{"compound": "L12 AgAu3", "space_group": "#221", "method": "PW91", "bulk modulus B [GPa]": 118}
{"compound": "NiCu2", "space_group": "Immm", "system": "(100) surface, 5.0 Å film", "method": "MEAM (force field)", "surface formation energy [J m⁻²]": 1.55}
{"compound": "ordered InAs0.2Sb0.8 (100) surface", "space_group": "#119", "system": "film 7.0 angstroms in thickness", "method": "r2SCAN", "electron affinity [eV]": 4.32}
{"compound": "RuGe", "space_group": "Pm-3m", "system": "(110) surface, 12.7 Å film", "method": "r2SCAN", "remark": "doubtful", "work function [eV]": 4.79}
{"compound": "Al2CuMg (010) surface", "space_group": "#63", "system": "film 4.6 angstroms in thickness", "method": "PBEsol", "work function [eV]": 3.83}
{"compound": "Mg2O4SnZn", "space_group": "#65", "method": "r²SCAN+rVV10", "remark": "doubtful: it includes the strain energy of another functional's geometry", "E_f [eV atom⁻¹]": -1.96}
{"compound": "ordered MoS0.25Se1.75", "space_group": "#156", "system": "Sb_Mo center (site 1 of 4), 25% Sb substitution", "method": "MS2", "computed highest occupied to lowest unoccupied eigenvalue gap [eV]": 0.000}
{"compound": "Bi2Fe2Rb (101) surface", "space_group": "#139", "system": "film 7.0 angstroms in thickness", "method": "PBE", "work function [eV]": 2.74}
{"compound": "TiGeSi", "space_group": "C2/c", "system": "(001) surface, 6.5 Å film", "method": "PET-OMat-S (machine-learned potential)", "surface formation energy [J m⁻²]": 1.51}
{"compound": "Ba2CuO3 (001) surface", "space_group": "#71", "system": "film 19.5 angstroms in thickness", "method": "PET-OMat-S (machine-learned potential)", "surface formation energy [J m⁻²]": 0.37}
{"compound": "β-Sn3N4", "space_group": "P63/m", "system": "(0001) surface, 3.5 Å film", "method": "PBE+D3", "remark": "doubtful: it includes the strain energy of another functional's geometry", "surface formation energy [J m⁻²]": 0.94}
{"compound": "NiSi2", "space_group": "Fm-3m", "system": "Cu substituting for Ni, 1 in 8", "method": "PBEsol", "substitutional energy [eV]": 1.86}